{"formula": "Al4PdF15", "sg": "C2/c", "xc": "HSE", "computed energy gap [eV]": 2.6}